We ran RPBE + dilute-defect thermodynamics with r2SCAN vibrations on Al_Li–Li_i complex in Al₃Li (Pm3̄m) (most stable configuration found) (remark: not checked against measurements) and found that its base-10 logarithm of the equilibrium number of defects per lattice site at 400 °C in the stoichiometric compound is -14.2, its base-10 logarithm of the equilibrium number of defects per lattice site at 400 °C in off-stoichiometric material with 0.2 at.% excess aluminum is -14.2 and its base-10 logarithm of the equilibrium number of defects per lattice site at 400 °C in off-stoichiometric material with 0.2 at.% excess lithium is -14.2.
We ran r2SCAN-D4//ωB97X-D3(BJ) on gaseous BiF5 (name: bismuth pentafluoride) (remark: not checked against measurements) and found that its IP_ad is 13.54 eV, its EA_vert is 3.65 eV, its electron affinity (adiabatic) is 4.73 eV and its anion vertical detachment energy is 5.20 eV.
When rock-salt MgO with 4 Be for Mg in 16 formula units (lowest arrangement found, stress-free) is calculated with LDA (remark: not checked against measurements), the formation energy from 0.75 MgO (rock salt) + 0.25 BeO (wurtzite) is 258.6 meV per formula unit.
When paired La_Hf and V_O at the 180° DW on (010) in o-Hf₀.₅Zr₀.₅O₂ (Pca2_1) (with the tetragonal pattern reversed and the polar layers in register, which is locally Pbca, cations ordered in planes that alternate along c, charge +1, defect at (0, 0, 0) and (-0.25, -0.25, -0.25) of the non-polar parent's cell, 3-fold O site, one defect per 53 Å² of wall) is calculated with LDA on r2SCAN+rVV10 geometries (remark: not checked against measurements; uncorrected for its images' field, which can attract the wall), the E_bind (defect–wall, positive when attractive) is -0.018 eV and the magnitude of ΔE between the domains on either side of the wall is 1.313 eV.
We ran LAK on r2SCAN geometries on an O atom (bonded to 3 Ga; 2.87 Å from the defect) at an O vacancy holding one H (charge -1; as H on metal; the missing O was bonded to 1 In and 2 Ga; nearest metals Ga at 1.6 Å, In at 1.6 Å, Ga at 2.2 Å, In at 3.1 Å and Ga at 3.6 Å) in amorphous phase of InGaZnO₄ (3 K/ps quench) (remark: such values missed their lab check; a learned potential made the glass; metals trap two of the electrons, and in HSE06 such forms are almost never as stable as charge +1) and found that its ¹⁷O quadrupolar coupling constant C_Q is 5.46 MHz.
We ran ωB97M-V//ωB97X-D3(BJ) on gaseous ZrCp2Cl (name: chlorobis(cyclopentadienyl)zirconium) (remark: a ground state's spin is unsure) and found that its Zr 4d contribution to the orbital occupied by the extra electron at the optimized anion geometry is 65 %, its C 2p contribution to the orbital occupied by the extra electron at the optimized anion geometry is 23 %, its Zr 5s contribution to the orbital occupied by the extra electron at the optimized anion geometry is 8 % and its r.m.s. radius of the attached electron's orbital in the geometry-optimised anion is 2.0 Å.
We ran transition-state theory on optB88-vdW//r2SCAN+rVV10 on the reaction O-H* + Ru(EtCp)2 → O-Ru(EtCp)* + EtCpH (Ru(EtCp)2 = bis(ethylcyclopentadienyl)ruthenium) at a full inhibitor layer of butyl(dimethylamino)dimethylsilane (bound by SiMe2(nBu)(NMe2) + H* → SiC6H15* + C2H7N; 2.1 per nm²) on amorphous SiO2 with 4.1 OH per nm² (1.45 nm² cell, gas at 10 Pa) (remark: not checked against measurements; one patch of a glass that a learned potential made; the separated products may be too high; the slab has a lower form; with estimated vibrations) and found that its Arrhenius desorption energy E_des of the gaseous product, T = 250 °C is 0.91 eV and its log10 of the desorption rate constant of the gaseous product in s⁻¹ at 250 °C is 9.0.
We ran HSE06 (relaxed in HSE06) on an interstitial N2 molecule in amorphous In-Zn oxide (In:Zn = 1:3) (Fermi level at the conduction band minimum, against N2 gas) (remark: a learned potential made the glass; not checked against measurements; without dispersion) and found that its SD of E_f over sites next to voids (q = 0) is 0.47 eV.
When the aqueous Si(NH₂)₂(OH)-OSiH₃ + H₃PO₄ reaction (Si–O cleavage, silicon oxynitride cluster model) (extra explicit waters: 3, etchant: 1 M, mechanism: associative) is calculated with PBE0-D3(BJ)/SMD//B3LYP-D4 (remark: this method missed its lab check), the free energy of adduct intermediate IM3 with respect to the isolated reactants at 25 °C is -49.4 kJ mol⁻¹, the ΔG of adduct intermediate IM4 with respect to the separate reactants at 25 °C is -8.3 kJ mol⁻¹, the free energy of TS5 (Si-O bond breaking) at 25 °C with respect to the separated reactants is 13.0 kJ mol⁻¹ and the product-complex free energy at 25 °C, referenced to the free reactants is -5.5 kJ mol⁻¹.
When an unsupported (001) nanosheet comprising 3 cationic layers of m-Hf₀.₅Zr₀.₅O₂ (P21/c) (alternately stacked hafnium and zirconium planes, uncoated) is calculated with LDA on r2SCAN+rVV10 geometries (remark: not checked against measurements; it may have no barrier to the lower form; only metastable), the surface formation energy (mean of both faces) is 2.1 J/m2, the ΔE_tot w.r.t. the bulk P21/c phase is 1137.1 meV per cation and the absolute vacuum-level difference between the two surfaces is 0.30 eV.
When Mo (Im3̄m) (compressed along the [111] axis, cell otherwise free to relax) is calculated with r²SCAN, the smallest eigenvalue ρv² of the acoustic tensor under 8% compressive strain is 83.0 GPa and the smallest eigenvalue ρv² of the acoustic tensor under 10% compressive strain is 75.8 GPa.
When CH₂OH* dissociation into HCHO* + H* on ScSi(010) (Sc/Si termination, c < a < b setting) is calculated with rev-vdW-DF2 (remark: this method missed its lab check), the forward activation barrier from the adsorbed reactant is 0.66 eV.
When an isolated neutral Sc–Rh atom pair (lowest electronic state obtained, classical binary collision, repulsive part of the potential only, energy in the centre-of-mass frame) is calculated with scalar-relativistic CCSD(T) (remark: not checked against measurements), the elastic momentum-transfer cross section Q_m at 100 eV is 3.67 Å², the elastic momentum-transfer cross section Q_m at 300 eV is 2.38 Å², the elastic momentum-transfer cross section Q_m at 1000 eV is 1.34 Å² and the elastic momentum-transfer cross section Q_m at 3000 eV is 0.680 Å².
When diffusion of interstitial Pd in beta-Si₃N₄ (P6₃/m) (path: the lowest for long-range travel along one line, charge 0) is calculated with HSE (remark: not checked against measurements), the activation barrier for hopping is 0.24 eV, the migration volume ΔV_m = ∂E_m/∂P is 0.1 Å³, the ∂E_m/∂ε_biax in the (001) plane, tensile strain positive is -21 meV/% and the strain coefficient of the migration energy under uniaxial tension along [100] is -6 meV/%.
We ran r2SCAN+rVV10 on the reaction SiH2* → SiH* + H* (decomposition of an adsorbed fragment; the group's H moves to a surface Si atom that is bonded to its site) bridging neighbouring atoms of two dimers in one row (Si and Si) on Si(001)-2×1 surface with a single subsurface P atom beneath the reactive site, otherwise clean (2.36 nm² simulation cell) (remark: not checked against measurements) and found that its reaction energy (negative = exothermic) is 0.09 eV and its reaction energy for forming the product at the most favorable site found is -0.33 eV.
When Ca and Si co-doped wurtzite Al₀.₇₅Sc₀.₂₅N (4.17% and 4.17% of cation sites, respectively) (cell and ions relaxed to zero stress, single Al₃₂Sc₁₂Si₂Ca₂N₄₈ SQS cell) is calculated with r2SCAN+rVV10 (remark: this method missed its lab check), the ε_∞,⊥ is 4.86 and the ε_zz^∞ (z ∥ c) is 5.05.
We ran scalar-relativistic r2SCAN on an isolated pair of neutral Te and Ta atoms (lowest electronic state found, the interaction energy over the bare nuclei's repulsion) (remark: not checked against measurements; lacks spin-orbit coupling, which matters here) and found that its ratio of the interatomic potential to the unscreened nuclear Coulomb repulsion at 1.8 Å is 0.000240, its ratio of the interatomic potential to the unscreened nuclear Coulomb repulsion at 2 Å is -3.41e-06 and its ratio of the interatomic potential to the unscreened nuclear Coulomb repulsion at 2.2 Å is -0.000127.
When the reactant complex of the gas-phase oxidative addition Ru(dmbd)(CO)2 + SiH2Cl2 → RuH(SiHCl2)(dmbd)(CO)2 (singlet; dmbd: 2,3-dimethylbutadiene) is calculated with ωB97X-D3(BJ), the S − ΣS(free reactants) at 298 K, 1 bar is -177.6 J/(mol K), the r_Ru–Cl (extra reactant–reactant bond) is 2.55 Å, the MBO(Ru–Cl) for the additional bond between reactants 1 and 2 is 0.35 and the sum of Hirshfeld charges on the atoms of the first reactant is -0.08 e.
We ran optB88-vdW//rev-vdW-DF2 on the reaction CH3I* → CH3* + I* on Si-terminated tetragonal WSi2(112) (remark: not checked against measurements) and found that its energy of reaction with all species adsorbed separately is -2.21 eV.
We ran harmonic transition-state theory on optB88-vdW//rev-vdW-DF2 on the reaction AlH3* + CuI* → AlH3I* + Cu* on Cu(111) (remark: the same calculation in rev-vdW-DF2 missed its lab check on barriers; a bond is so stretched that an adsorbate may be little more than its pieces; close to its periodic image, so may depend on the cell's size; the barrier may be too low, as DFT didn't follow the whole path; no saddle was found on the path) and found that its log10 of the site-normalized backward rate constant in s⁻¹ at unit coverages, 300 °C is 11.9.
When pseudomorphic Fe on Rh(110) (2 monolayers) is calculated with r2SCAN+rVV10 (remark: the slab's magnetism may be an artefact), the work function, φ is 3.90 eV, the shortest distance between the first layer and substrate Rh atoms is 2.65 Å, the Bader partial charge per atom in the first layer is 0.28 e, the magnitude of the Hirshfeld spin population N↑ − N↓ per atom in the top layer is 3.29 Bohr magnetons and the surface d-band center vs. E_F, top layer is -1.58 eV.
When aqueous-phase scission of the gallium–phosphorus bond in Ga(OH)₂(H₂O)-PH₂ (a molecular model for GaP) by H₃PO₄ (3 extra explicit H2O, [etchant] = 1 M, incoming ligand coordinates to the metal first) is calculated with r2SCAN-D4/SMD//B3LYP-D4 (remark: this method missed its lab check; the metal has fewer neighbors than in many solids, so may react far more easily than its film; the metal may hold too few waters; ωB97M-V's barriers on metals are below measured ones), the Gibbs energy of activation at 25 °C taken as the largest increase from the reactants or any preceding minimum is 55.9 kJ mol⁻¹ and the log10(k_Eyring/s⁻¹) per bond at 25 °C with 1 mol/L etchant is 3.0.
We ran r²SCAN on polar orthorhombic (Pca21) Hf0.5Zr0.5O2 with Co on 3.12% of the cation sites and compensating vacancies on 1.56% of the O sites (stress-free, one quasi-random Zr16Hf15CoO63 cell, uniform polarization reversal through the tetragonal structure) (remark: the same calculation in r2SCAN+rVV10 missed its lab check; real films switch at far lower fields) and found that its E_c (intrinsic, max. path slope, forward) is 11.3 MV/cm and its intrinsic switching field from the maximum slope of the energy path, backward is 10.3 MV/cm.
We ran harmonic transition-state theory on RPBE//rev-vdW-DF2 on CH₃CH₂OH* → CH₃CH₂O* + H* on Rh(111) already carrying 9.9 × 10¹⁴ CO/cm² (periodic surface cell of 1.01 square nanometres) and found that its log10 of the site-normalized backward rate constant in s⁻¹ at unit coverages, 300 °C is 8.2 and its log10 γ (reaction probability per gas-phase collision with the surface, no blocking by the layer, 300 °C) is -20.6.